The reaction RuO3(OH)* + H2 → RuHO2(OH)2* on amorphous HfO2 with 6.7 OH per nm², carrying the product of O-H* + RuO4 → O-RuO3(OH)* (1.19 nm² cell) was studied in r²SCAN+rVV10 (remark: its electronic state is in doubt; one patch of a glass that a learned potential made; other bonds change too), where its H–O separation at the saddle point for the bond that forms equals 1.28 angstrom, its Ru–H separation at the saddle point for the bond that forms equals 2.03 angstrom, its H-H distance at the transition state, for a bond that the reaction breaks equals 0.97 angstrom and its lower limit on the imaginary-mode wavenumber at the TS equals 1565 cm-1.